Compound, Symmetry, System, Theory, Remark, ⁶⁹Ga isotropic hyperfine coupling [MHz], Dipolar hyperfine coupling T(⁶⁹Ga) (A∥ = A_iso + 2T) [MHz]
wurtzite GaN, #186, "complex formed by a substitutional manganese impurity at the gallium site and a substitutional fluorine impurity at the nitrogen site (MnGa–FN), charge -1, spin 5/2, about C1 symmetry, nucleus: Ga with 3 N at 1.96 to 2.03 Å and 1 F at 2.13 Å, 3.17 Å from the atom with the most spin", r2SCAN on HSE06 geometries, the isotropic part lacks core polarization; in a test radical the isotropic part was over 25% off the all-electron value, 40.6, 1.54
beta-Ga2O3, #12, "complex formed by a lithium interstitial defect and a substitutional nitrogen impurity at the oxygen site (Li_i–N_O), charge +1, spin 1/2, on the O site with 3 Ga at a mean 1.87 Å, about C1 symmetry, nucleus: Ga with 4 O at 1.82 to 1.88 Å, 3.41 Å from the atom with the most spin", PBEsol on HSE06 geometries, the isotropic part lacks core polarization, -9.38, 0.45